Computed values

Within LAK on r2SCAN geometries, an O atom (bonded to 2 In and 2 Zn at 1.87 to 2.30 Å) in amorphous InGaZnO4 (pristine structure from quench run 8) (remark: such values missed their lab check; a learned potential made the glass) is found to have a quadrupole coupling C_Q of ¹⁷O of -2.38 MHz.